DFT results

crystal & symmetry & system & method & remark & result \\
\hline
gallium phosphide & F-43m, no. 216 & 90° Shockley partial dislocation, Burgers vector 1/6⟨112⟩, line along ⟨110⟩, glide plane (111), core structure: glide set, with the single-period reconstruction, dipole array with cores 19 Å apart & DFT (r2SCAN) & not checked against measurements; the cell has little or no gap, so it may not be converged & dislocation core energy per unit length (core radius r_c = b), average of the Ga and P cores 0.273 eV/Å; average line energy of the Ga- and P-terminated dislocation cores, sum of core, elastic strain and fault terms 0.682 eV/Å \\
boron phosphide & F-43m, no. 216 & Frank partial bounding an intrinsic stacking fault, Burgers vector b = 1/3⟨111⟩, dislocation line ∥ ⟨110⟩, stacking fault plane (111), most stable core found, periodic dipole array, core–core distance 13 Å & DFT (r2SCAN) & not checked against measurements; a split core, whose energy depends on the cell & dislocation core energy per unit length (core radius r_c = b), average of the B and P cores 1.390 eV/Å; average line energy of the B- and P-terminated dislocation cores, sum of core, elastic strain and fault terms 1.838 eV/Å \\
cadmium telluride & F-43m, no. 216 & 90° Shockley partial dislocation, dislocation with b = 1/6⟨112⟩ lying along ⟨110⟩ in the (111) slip plane, lowest-lying core structure located, periodic dipole model, 21 Å between cores & DFT (r2SCAN) & not checked against measurements; the cell has little or no gap, so it may not be converged; a split core, whose energy depends on the cell & dislocation core energy per unit length (core radius r_c = b), average of the Cd and Te cores 0.179 eV/Å; average line energy of the Cd- and Te-terminated dislocation cores, sum of core, elastic strain and fault terms 0.341 eV/Å \\
boron nitride & F-43m, no. 216 & pure-edge Lomer dislocation with b = a/2⟨110⟩, dislocation with b = 1/2⟨110⟩ lying along ⟨110⟩ in the (001) slip plane, lowest-lying core structure located, periodic dipole model, 11 Å between cores & DFT (r2SCAN) & not checked against measurements; depends a little on where the elastic correction puts the line; the crystal between the cell's cores is strongly sheared & dislocation core energy per unit length (core radius r_c = b), average of the B and N cores 1.230 eV/Å \\